When Al/Ir(100), single adatom at a close-packed step is calculated with transition-state theory on RPBE with r²SCAN+rVV10's prefactor (remark: the same calculation in r2SCAN+rVV10 missed its lab check on barriers), the jump rate per path over the step edge to the lower terrace at 25 °C is 5e-09 s⁻¹, the jump rate per path over the step edge to the lower terrace at 100 °C is 9.2e-05 s⁻¹, the jump rate per path over the step edge to the lower terrace at 250 °C is 6.7 s⁻¹ and the jump rate per path over the step edge to the lower terrace at 400 °C is 3300 s⁻¹.
We ran transition-state theory on r²SCAN+rVV10 with RPBE's prefactor on a single zinc adatom at an A-type step, with its square microfacet, on Ni(111) (remark: this method missed its lab check on barriers) and found that its jump rate per path over the step edge to the lower terrace at 25 °C is 2.6e+07 s⁻¹, its jump rate per path over the step edge to the lower terrace at 100 °C is 2.4e+08 s⁻¹, its jump rate per path over the step edge to the lower terrace at 250 °C is 3.1e+09 s⁻¹ and its jump rate per path over the step edge to the lower terrace at 400 °C is 1.3e+10 s⁻¹.
When Ag/Os(0001) (single adatom, B step, triangular microfacet) is calculated with transition-state theory on PBEsol with r²SCAN+rVV10's prefactor (remark: the same calculation in r2SCAN+rVV10 missed its lab check on barriers), the jump rate per path over the step edge to the lower terrace at 25 °C is 36000 s⁻¹, the jump rate per path over the step edge to the lower terrace at 100 °C is 1.2e+06 s⁻¹, the jump rate per path over the step edge to the lower terrace at 250 °C is 6e+07 s⁻¹ and the jump rate per path over the step edge to the lower terrace at 400 °C is 5.4e+08 s⁻¹.
We ran transition-state theory on RPBE with PBEsol's prefactor on a single silver adatom at an A-type step, with its square microfacet, on Ru(0001) (remark: the same calculation in r2SCAN+rVV10 missed its lab check on barriers) and found that its jump rate per path over the step edge to the lower terrace at 25 °C is 2.5e+07 s⁻¹, its jump rate per path over the step edge to the lower terrace at 100 °C is 2.2e+08 s⁻¹, its jump rate per path over the step edge to the lower terrace at 250 °C is 2.6e+09 s⁻¹ and its jump rate per path over the step edge to the lower terrace at 400 °C is 1e+10 s⁻¹.